| crystal | space group | method | remark | mean electron mass [electron masses] |
|---|---|---|---|---|
| Cd₃AsBr₃ | Pm, monoclinic | OFR2 | - | 0.16 |
| BeCd₂Se₃ | Cc, monoclinic | PBEsol | - | 0.12 |
| B₅N₂P₂As | R3m, rhombohedral | TM | doubtful: the gap is so narrow that the bands may be inverted | 0.43 |
| Cs2InGaH4 | Amm2 | r²SCAN+D4 | - | 0.14 |
| Mg₄ZnSSe₄ | R3m, rhombohedral | r²SCAN | - | 0.20 |
| Cd2GeSiP4 | I-4 | r²SCAN+SOC | - | 0.26 |
| YAuSTe | R-3m, rhombohedral | BEEF-vdW | - | 0.55 |
| ordered Mg₀.₅Zn₀.₅Se | Cm, monoclinic | HISS | - | 0.18 |